DFT results

Crystal	Case	Functional	Remark	Thermodynamic transition level ε(0/-1) relative to the 4H-SiC valence band maximum [eV]
V_Si near the interface of SiO₂ on the polar faces of 4H-SiC	0.7 Å into the 4H-SiC from interface 1, the Si face, (0001), of 4H-SiC against SiO2	HISS	one site in one model; a metastable level in HSE06; the defect moves or rebonds away from this site; includes a wider rearrangement of the stack; its rebonding leaves an atom further out short of a bond; a broken-symmetry spin state; the same calculation in HSE06 missed its lab check	2.48